Calculations on Cu2LaNi3 (space group No. 191) with PBE (remark: doubtful: it includes the strain energy of another functional's geometry) yield a ΔE_mix vs. P6/mmm LaNi5 and P6/mmm LaCu5 of -30.07 meV atom⁻¹.